TiN(111) with a mixed O/OH termination (O:OH = 2:1) filling all sites of the next N layer, surface Ti atom (bonded to 3 O, and to 2 F and Cl of the adsorbate; 1.2 Å above the adsorbate-free surface's top heavy atom) beside reacted ClF3 (split into Cl (on Ti), 2 × F (on Ti) and HF (with H from the slab, with no bond to the surface)), adsorbate coverage of 1.08 per nm²
functional: r2SCAN ΔSCF on r2SCAN+rVV10 geometries
remark: its lab check passed, but had no case like this; an idealized termination; its calibration, in a metal, may not carry over; other products may be lower
Ti 2p3/2 binding energy (referenced to the Fermi level, calibrated to one measured line): 456.76 eV